{"formula": "initially bare Al(100), after adsorbing 18.9 N per nm²", "case": "1.27 nm² cell", "xc": "r2SCAN+rVV10", "remark": "a rebuilt layer, which a real surface needn't reach", "initial-state mean Bader charge of the surface aluminum atoms that go on to bond 3 added N [e]": 0.00, "mean atoms-in-molecules (AIM) Bader charge after the modification for surface Al having 3 added N in its coordination shell [e]": 2.15, "average initial length of the Al–Al back bonds left unbroken by the modification, for surface Al atoms that bond to 3 added N [Å]": 2.848, "dbb(Al–Al), mean over intact back bonds, after modification, surface Al bonded to 3 added N [Å]": 2.860}
{"formula": "HF/β-Si3N4(0001) (reconstructed, initially bare, HF coverage 1.3 nm⁻²)", "case": "surface area of 1.50 nm² per cell", "xc": "r2SCAN+rVV10", "initial-state mean Bader charge of the surface silicon atoms that go on to bond 1 added F [e]": 3.05, "mean atoms-in-molecules (AIM) Bader charge after the modification for surface Si having 1 added F in its coordination shell [e]": 3.24, "mean d(Si–N) of intact back bonds, pre-modification, surface Si receiving 1 added F [Å]": 1.696, "average backbond length to N after the modification for surface Si bound to 1 of the added F (intact backbonds only) [Å]": 1.759}
{"formula": "initially bare GaAs(110), after adsorbing 13.3 H per nm²", "case": "1.35 nm² cell", "xc": "r2SCAN+rVV10", "remark": "a rebuilt layer, which a real surface needn't reach", "average Bader charge before modification on lifted surface As bonded to 3 added H [e]": -0.63, "mean q_Bader(As) after modification, lifted surface As bonded to 3 added H atoms [e]": 0.75, "⟨d(As–Ga)⟩ before modification (unbroken back bonds, lifted surface As bound to 3 added H) [Å]": 2.417, "mean intact As–Ga back-bond length after modification for a raised surface As atom bound to 3 added H [Å]": 2.571}
{"formula": "initially bare α-MoO3(010), after adsorbing 7.0 HCl per nm²", "case": "1.29 nm² cell", "xc": "r2SCAN+rVV10", "remark": "a rebuilt layer, which a real surface needn't reach; the slab may be too thin", "initial-state mean Bader charge of the surface molybdenum atoms that go on to bond 1 added Cl [e]": 2.80, "mean atoms-in-molecules (AIM) Bader charge after the modification for surface Mo having 1 added Cl in its coordination shell [e]": 2.73, "mean d(Mo–O) of intact back bonds, pre-modification, surface Mo receiving 1 added Cl [Å]": 1.953, "average backbond length to O after the modification for surface Mo bound to 1 of the added Cl (intact backbonds only) [Å]": 1.912}